With BEEF-vdW, we obtain for Sr substituting for La (next to 8 Ge and 4 Pt) in La2PtGe3 (Pmm2) (1 in 8) a density of states within about 0.4 eV of the Fermi level of 0.467 states/eV per atom.

Calculations on Ti2Au (I4/mmm) with rMS-RPBEl yield a density of states within about 0.4 eV of the Fermi level of 0.717 states/eV per atom.

With r²SCAN, we obtain for lutetium substituting for zirconium (Lu_Zr) in ZrWTi3C5 (R3m) (1/4 substitution) a density of states within about 0.4 eV of the Fermi level of 0.228 states/eV per atom.

Calculations on a neutral Si vacancy (next to 3 Hf and 6 Pd) in HfPdSi (P31m) (27-atom cell) with HISS (remark: doubtful: the average over energy may be far from the value at the Fermi level itself, and can even change the other way) yield a density of states within about 0.4 eV of the Fermi level of 0.234 states/eV per atom.

With r2SCAN+D4, we obtain for a neutral bismuth vacancy (V_Bi) in BaCuBiAs (P4/nmm) (calculated in a cell of 32 atoms) a density of states within about 0.4 eV of the Fermi level of 0.557 states/eV per atom.

Calculations on Ta2NbSi3C6 (P3m1) with rev-vdW-DF2 yield a density of states within about 0.4 eV of the Fermi level of 0.215 states/eV per atom.

With r²SCAN, we obtain for Ge substituting for Al in ScPtGaAl (Cmc21) (1 in 8) a density of states within about 0.4 eV of the Fermi level of 0.331 states/eV per atom.

Calculations on hafnium substituting for scandium (Hf_Sc) in ScZrCoZn (F-43m) (1/8 substitution) with HSE06 yield a density of states within about 0.4 eV of the Fermi level of 0.451 states/eV per atom, a spin polarisation near the Fermi level of 18.79 %, a net spin moment of the cell of 5.605 μB and a largest spin moment on one atom of 1.881 μB.

Calculations on Ag12Ga3Sn (P4/mmm) with LDA (remark: doubtful: the k-mesh, or the interpolation on it, may be too coarse) yield a density of states within about 0.4 eV of the Fermi level of 0.346 states/eV per atom.

Calculations on WGe2 (Pnma) with r2SCAN-L yield a density of states within about 0.4 eV of the Fermi level of 0.135 states/eV per atom.

Calculations on LaHfNbN3 (P2_1/m) with vdW-DF-cx yield a density of states within about 0.4 eV of the Fermi level of 0.332 states/eV per atom.

Calculations on Zn substituting for Ag (next to 4 Ag and 8 Al) in Ag3Al5 (P-4m2) (1 in 12) with mBEEF (remark: doubtful) yield a density of states within about 0.4 eV of the Fermi level of 0.357 states/eV per atom.